Calculations on Ti<sub>3</sub>GeC (space group Cmcm) with r2SCAN yield a volume of 13.8 Å³/atom.
With HSE06 with independent particles, we obtain for ZnBe2Te3 (space group Cc) a Abbe number on HSE06's bands of 13.6, an electronic permittivity by independent particles on HSE06's bands of 6.77 and an absorption coefficient at 248 nm on HSE06's bands of 79.87 per μm.
Calculations on Sc<sub>3</sub>S<sub>4</sub> (space group C2/m) with r2SCAN+rVV10 yield a shear modulus of 59 GPa and a Young's modulus of 145 GPa.
Calculations on CeHf<sub>7</sub>O<sub>16</sub> (space group P1) with r2SCAN yield a volume of 11.5 Å³/atom.